La$_{6}$AsPSe$_{4}$ (C2/m); r²SCAN+D4; theoretical bandgap energy: 0.00 eV
NiCu$_{2}$ (I4/mmm), -0.8% strain applied along the [110] axis; optPBE-vdW; lowest optical-branch frequency at the BZ center (negative for an imaginary mode): 147.1 cm-1